DFT results

DD-PBE0 on HSE06 geometries predicts that Si-site Pd in 4H-SiC (4H polytype, charge -2, spin 1, on the hexagonal site of Si, about C3v symmetry, nucleus: Si with 4 C at 1.83 to 1.90 Å, 3.07 Å from the atom with the most spin, mean of 6 alike) (remark: the ground state is unsure) has a Voronoi spin population of the atom of 0.026 electrons.

DD-PBE0 on HSE06 geometries gives the Sc-Y pair (Sc_{Hf}–Y_{Hf}) in m-HfO2 (charge -1, spin 1/2, about C1 symmetry, nucleus: Sc with 7 O at 2.06 to 2.26 Å, part of the defect, 2.15 Å from the atom with the most spin) (remark: this charge is never the stable one) a Voronoi spin population of the atom of -0.011 electrons.